Calculated properties

Within HSE06, the vacancy–F complex (Va_Ga–Fᵢ) in wurtzite GaN [No. 186] (total magnetic moment 0 μB for q = -2 and 1 μB for q = -3) (remark: one charge is never the lowest (negative U)) is found to have a configuration-coordinate difference ΔQ between the q = -2 and q = -3 equilibrium geometries of 6.42 amu^½ Å and a largest atom displacement on changing charge state, -2/-3 of 1.25 Å.